Computed values

trivalent carbon defect bonded to three silicon atoms near the interface of SiO₂ on the polar faces of 4H-SiC, 0.8 Å into the 4H-SiC from interface 2, the C face, (000-1), of 4H-SiC against SiO2, total charge +1, reaction: among the atoms of C-H + H in a bond of the channel, a step that breaks C-H and Si-H and forms C-H and C-Si
functional: r2SCAN
remark: one path at one site in one model; a more direct path may be much lower; the reactants have a lower arrangement; the products have a lower arrangement; only H's modes are counted; the same calculation in HSE06 missed its lab check
ZPE correction to the forward barrier (H): -0.121 eV
ΔE_ZPE‡ (forward, D): -0.086 eV
ΔZPE of the reverse barrier with hydrogen: -0.100 eV
change in reverse barrier height due to zero-point energy, D case: -0.071 eV
reaction-energy shift from zero-point motion for ¹H: -0.021 eV
ZPE(final state) − ZPE(initial state), D isotope: -0.015 eV

an O dangling bond (backed by one Si) near the interface of SiO2 on Si(001) (model 2), 3.4 Å into the amorphous SiO2 from interface 2, total charge 0, reaction: O-H → bare O + H in a nearby bond
functional: r2SCAN
remark: one path at one site in one model; an end point may not be fully relaxed; only H's modes are counted; not checked against measurements
ZPE correction to the forward barrier (H): -0.153 eV
ΔE_ZPE‡ (forward, D): -0.108 eV
ΔZPE of the reverse barrier with hydrogen: -0.098 eV
change in reverse barrier height due to zero-point energy, D case: -0.069 eV
reaction-energy shift from zero-point motion for ¹H: -0.054 eV
ZPE(final state) − ZPE(initial state), D isotope: -0.038 eV

oxygen vacancy (V_O) close to the interface between amorphous SiO₂ and amorphous InGaZnO₄ (model 2), 1.8 Å into the amorphous SiO2 from interface 2, total charge 0, reaction: the O vacancy + H2 → 2 H on its cations
functional: r2SCAN
remark: one path at one site in one model; only H's modes are counted; not checked against measurements
ZPE correction to the forward barrier (H): 0.006 eV
ΔE_ZPE‡ (forward, D): 0.004 eV
ΔZPE of the reverse barrier with hydrogen: -0.088 eV
change in reverse barrier height due to zero-point energy, D case: -0.062 eV
reaction-energy shift from zero-point motion for ¹H: 0.094 eV
ZPE(final state) − ZPE(initial state), D isotope: 0.066 eV

near-interface N-Ga3 dangling bond for Al₂O₃ on Al₀.₂₅Ga₀.₇₅N(0001), 1.0 Å into the Al0.25Ga0.75N from interface 2, the N face, (000-1), of Al0.25Ga0.75N against Al2O3, total charge 0, reaction: N-H + H′2 → N-H′ + HH′
functional: r2SCAN
remark: one path at one site in one model; only H's modes are counted, with one too many at the saddle; not checked against measurements
ZPE correction to the forward barrier (H): -0.077 eV
ΔE_ZPE‡ (forward, D): -0.054 eV
ΔZPE of the reverse barrier with hydrogen: -0.077 eV
change in reverse barrier height due to zero-point energy, D case: -0.054 eV
reaction-energy shift from zero-point motion for ¹H: 0.000 eV
ZPE(final state) − ZPE(initial state), D isotope: 0.000 eV